DFT results

HSE06 gives interstitial Mg in ordered ZnSe<sub>0.25</sub>S<sub>0.75</sub> [P-43m, cubic] (ordered phase of the alloy) a nearest-neighbor Mg-S distance (charge state +2) of 2.62 Å.